First-principles data

Formula & Symmetry & Functional & Result \\
\hline
tetragonal SrLaBi & P4/nmm & r2SCAN+rVV10 & interband part of Im ε(ω) at a photon energy of 3 eV 17; interband part of Im ε(ω) at a photon energy of 5 eV 6.0 \\
orthorhombic LiYbPd2Sn4 & Amm2 & DFT-r2SCAN & interband part of Im ε(ω) at a photon energy of 3 eV 13; interband part of Im ε(ω) at a photon energy of 5 eV 7.2 \\
orthorhombic Zr3InC & Cmcm & DFT-r2SCAN & interband part of Im ε(ω) at a photon energy of 3 eV 13; interband part of Im ε(ω) at a photon energy of 5 eV 8.4 \\
orthorhombic Ca2Pd3Au4 & Fmmm & DFT-r2SCAN & interband part of Im ε(ω) at a photon energy of 0.5 eV 23; interband part of Im ε(ω) at a photon energy of 0.75 eV 36; interband part of Im ε(ω) at a photon energy of 1 eV 46; interband part of Im ε(ω) at a photon energy of 1.25 eV 34; interband part of Im ε(ω) at a photon energy of 1.5 eV 29; interband part of Im ε(ω) at a photon energy of 2 eV 18 \\
cubic Ta6RhPd & Pm-3 & DFT-r2SCAN & interband part of Im ε(ω) at a photon energy of 0.5 eV 105; interband part of Im ε(ω) at a photon energy of 0.75 eV 65; interband part of Im ε(ω) at a photon energy of 1 eV 55; interband part of Im ε(ω) at a photon energy of 1.25 eV 48; interband part of Im ε(ω) at a photon energy of 1.5 eV 45; interband part of Im ε(ω) at a photon energy of 2 eV 36 \\
cubic La3GaI3 & I4132 & r2SCAN+rVV10 & interband part of Im ε(ω) at a photon energy of 3 eV 4.9; interband part of Im ε(ω) at a photon energy of 5 eV 3.1 \\
orthorhombic Sr2Au5Zn5 & Pmmm & DFT-r2SCAN & interband part of Im ε(ω) at a photon energy of 0.5 eV 97; interband part of Im ε(ω) at a photon energy of 0.75 eV 44; interband part of Im ε(ω) at a photon energy of 1 eV 27; interband part of Im ε(ω) at a photon energy of 1.25 eV 15; interband part of Im ε(ω) at a photon energy of 1.5 eV 13; interband part of Im ε(ω) at a photon energy of 2 eV 9.6 \\
orthorhombic Ca2Au3Al4Ge2 & Cmmm & DFT-r2SCAN & interband part of Im ε(ω) at a photon energy of 0.5 eV 51; interband part of Im ε(ω) at a photon energy of 0.75 eV 31; interband part of Im ε(ω) at a photon energy of 1 eV 26; interband part of Im ε(ω) at a photon energy of 1.25 eV 20; interband part of Im ε(ω) at a photon energy of 1.5 eV 14; interband part of Im ε(ω) at a photon energy of 2 eV 10 \\
monoclinic EuGa & C2/m & DFT-r2SCAN & interband part of Im ε(ω) at a photon energy of 0.5 eV 49; interband part of Im ε(ω) at a photon energy of 0.75 eV 41; interband part of Im ε(ω) at a photon energy of 1 eV 31; interband part of Im ε(ω) at a photon energy of 1.25 eV 26; interband part of Im ε(ω) at a photon energy of 1.5 eV 24; interband part of Im ε(ω) at a photon energy of 2 eV 18 \\
hexagonal Hf4CuInC2 & P-6m2 & DFT-r2SCAN & interband part of Im ε(ω) at a photon energy of 3 eV 12; interband part of Im ε(ω) at a photon energy of 5 eV 9.4 \\
Th2Ru6C5 & P4/mbm & DFT-r2SCAN & interband part of Im ε(ω) at a photon energy of 3 eV 17; interband part of Im ε(ω) at a photon energy of 5 eV 10 \\
Cu6InGe & P-6m2 & DFT-r2SCAN & interband part of Im ε(ω) at a photon energy of 3 eV 7.7; interband part of Im ε(ω) at a photon energy of 5 eV 7.2 \\